Computed values

2×1-reconstructed Si(100) with both atoms of each dimer terminated by one H apiece, reaction Si-H* + Hf(NMe2)4 → Si-Hf(NMe2)3* + HNMe2 (Hf(NMe2)4 = tetrakis(dimethylamido)hafnium) at a full inhibitor layer of butylphosphonic acid (bound by BuPO3H2 + H* → PC4H10O3* + H2; 5.1 per nm²), 1.18 nm² slab cell, gas phase at 10 Pa by transition-state theory on rev-vdW-DF2//r2SCAN+rVV10 (remark: not checked against measurements; a surface atom is drawn up, over an unknown barrier; from a constrained structure, not a true saddle; its electronic state is in doubt; other bonds change too; with estimated vibrations) → log10 of the forward rate constant from the adsorbed state (s⁻¹) at 250 °C -48.7
hydroxylated m-ZrO2(-111) with 4.5 × 10¹⁴ bridging OH/cm², reaction O-[C6H11]* + Ru(EtCp)2 → O-Ru(EtCp)* + [C6H11]EtCp* (Ru(EtCp)2 = bis(ethylcyclopentadienyl)ruthenium) at a full inhibitor layer of 3-hexyne (bound by hexyne + H* → C6H11*; 3.0 per nm²), 1.33 nm² slab cell, gas phase at 10 Pa by transition-state theory on optB88-vdW//r2SCAN+rVV10 (remark: not checked against measurements; from a constrained structure, not a true saddle; with estimated vibrations) → log10 of the forward rate constant from the adsorbed state (s⁻¹) at 250 °C -63.7
β-Si3N4(0001) with surface group densities of 6.0 nm⁻² (OH) and 6.0 nm⁻² (NH), reaction O-[C4H12NSi]* + MoO2Cl2 → O-MoOCl2(O[C4H12NSi])* at a full inhibitor layer of bis(dimethylamino)dimethylsilane (bound by SiMe2(NMe2)2 + H* → SiC4H12N* + C2H7N; 2.0 per nm²), less one molecule per cell,, 1.50 nm² slab cell, gas phase at 10 Pa by transition-state theory on HSE06-D3(BJ)//r2SCAN+rVV10 (remark: not checked against measurements; the slab has a lower form; with estimated vibrations) → log10 of the forward rate constant from the adsorbed state (s⁻¹) at 400 °C -6.6
a-HfO2 with a surface OH coverage of 6.7 per nm², reaction O-H* + HfCp2Me2 → O-Hf(C5H5)2Me* + CH4 (HfCp2Me2 = bis(cyclopentadienyl)dimethylhafnium) at a full inhibitor layer of acetylacetone (enol) (bound by Hacac + OH* → C5H7O2* + H2O; 3.3 per nm²), less one molecule per cell,, 1.19 nm² slab cell, gas phase at 10 Pa by transition-state theory on ωB97M-V//r2SCAN+rVV10 (remark: not checked against measurements; a higher saddle may lie on the way; a spectator ligand has slipped on or left its metal; an unconfirmed saddle; one patch of a glass that a learned potential made; with estimated vibrations) → log10 of the forward rate constant from the adsorbed state (s⁻¹) at 250 °C -13.0
clean (110) surface of tungsten, reaction Mo(CO)6 → Mo(CO)5* + CO* at a full inhibitor layer of N,N-dimethylaniline (bound by PhNMe2 → C8H10N* + ½ H2; 2.0 per nm²), less one molecule per cell,, 1.48 nm² slab cell, gas phase at 10 Pa by transition-state theory on optB88-vdW//r2SCAN+rVV10 (remark: not checked against measurements; from a constrained structure, not a true saddle; other bonds change too; with estimated vibrations) → log10 of the forward rate constant from the adsorbed state (s⁻¹) at 250 °C 12.9
a-SiO2 with a surface OH coverage of 4.1 per nm², reaction O-[C6H15Si]* + HfCp(NMe2)3 → O-Hf(C5H5)(NMe2)2* + [C6H15Si]NMe2 (HfCp(NMe2)3 = (cyclopentadienyl)tris(dimethylamido)hafnium) at a full inhibitor layer of butyl(dimethylamino)dimethylsilane (bound by SiMe2(nBu)(NMe2) + H* → SiC6H15* + C2H7N; 2.1 per nm²), 1.45 nm² slab cell, gas phase at 10 Pa by transition-state theory on rev-vdW-DF2//r2SCAN+rVV10 (remark: not checked against measurements; a higher saddle may lie on the way; from a constrained structure, not a true saddle; one patch of a glass that a learned potential made; the slab has a lower form; with estimated vibrations) → log10 of the forward rate constant from the adsorbed state (s⁻¹) at 250 °C -19.6
bare Ru(0001), reaction Ru(PhEt)(Et-chd) → Ru(PhEt)* + Et-chd* (Ru(PhEt)(Et-chd) = (1-ethyl-1,4-cyclohexadiene)(ethylbenzene)ruthenium) at a full inhibitor layer of bis(dimethylamino)dimethylsilane (bound by SiMe2(NMe2)2 → SiC6H17N2* + ½ H2; 1.9 per nm²), 1.57 nm² cell, gas at 10 Pa by transition-state theory on optB88-vdW//r2SCAN+rVV10 (remark: not checked against measurements; a higher saddle may lie on the way; from a constrained structure, not a true saddle; the inhibitors move aside, over an unknown barrier; with estimated vibrations) → log10 of the forward rate constant from the adsorbed state (s⁻¹) at 250 °C -15.7
bare Mo(110), reaction Mo(NMe2)4 → Mo(NMe2)3* + NMe2* (Mo(NMe2)4 = tetrakis(dimethylamido)molybdenum) at a full inhibitor layer of acetic acid (bound by AcOH → C2H3O* + O* + ½ H2; 3.9 per nm²), 1.54 nm² cell, gas at 10 Pa by transition-state theory on rev-vdW-DF2//r2SCAN+rVV10 (remark: not checked against measurements; from a constrained structure, not a true saddle; the adsorbed precursor is ionized, so this holds only at about one per cell; the inhibitors move aside, over an unknown barrier; the top may be a constrained point on the way into the layer; with estimated vibrations) → log10 of the forward rate constant from the adsorbed state (s⁻¹) at 250 °C -6.3
a-Al2O3 with a surface OH coverage of 7.2 per nm², reaction [C5H7O2]* + Hf(NMe2)4 → NMe2* + [C5H7O2]Hf(NMe2)3* (Hf(NMe2)4 = tetrakis(dimethylamido)hafnium) at a full inhibitor layer of acetylacetone (enol) (bound by Hacac + OH* → C5H7O2* + H2O; 3.6 per nm²), less one molecule per cell,, 1.11 nm² slab cell, gas phase at 10 Pa by transition-state theory on rev-vdW-DF2//r2SCAN+rVV10 (remark: not checked against measurements; an unconfirmed saddle; one patch of a glass that a learned potential made; the slab has a lower form; with estimated vibrations) → log10 of the forward rate constant from the adsorbed state (s⁻¹) at 250 °C -16.0
a-Ta2O5 with a surface OH coverage of 4.7 per nm², reaction O-H* + Ru(EtCp)(dmpd) → O-Ru(dmpd)* + EtCpH (Ru(EtCp)(dmpd) = (2,4-dimethylpentadienyl)(ethylcyclopentadienyl)ruthenium), 1.27 nm² slab cell, gas phase at 10 Pa by transition-state theory on optB88-vdW//r2SCAN+rVV10 (remark: r2SCAN+rVV10 missed its lab check on sticking probabilities; one patch of a glass that a learned potential made; the saddle may be that of another motion; the slab has a lower form; with estimated vibrations) → log10 of the forward rate constant from the adsorbed state (s⁻¹) at 250 °C 1.8
bare TiN(100), reaction [C2H5O]* + Mo(NtBu)2(NMe2)2 → NMe2* + [C2H5O]Mo(NtBu)2(NMe2) (Mo(NtBu)2(NMe2)2 = bis(tert-butylimido)bis(dimethylamido)molybdenum) at a full inhibitor layer of ethanol (bound by EtOH → C2H5O* + ½ H2; 6.7 per nm²), less one molecule per cell,, 1.78 nm² cell, gas at 10 Pa by transition-state theory on optB88-vdW//r2SCAN+rVV10 (remark: not checked against measurements; from a constrained structure, not a true saddle; with estimated vibrations) → log10 of the forward rate constant from the adsorbed state (s⁻¹) at 250 °C -17.5
clean (111) surface of copper, reaction [C5H7O2]* + Ru(tmm)(CO)3 → [C5H7O2]Ru(tmm)(CO)2* + CO (Ru(tmm)(CO)3 = tricarbonyl(trimethylenemethane)ruthenium) at a full inhibitor layer of acetylacetone (enol) (bound by Hacac → C5H7O2* + ½ H2; 2.7 per nm²), 1.48 nm² slab cell, gas phase at 10 Pa by transition-state theory on rev-vdW-DF2//r2SCAN+rVV10 (remark: not checked against measurements; from a constrained structure, not a true saddle; with estimated vibrations) → log10 of the forward rate constant from the adsorbed state (s⁻¹) at 250 °C -6.2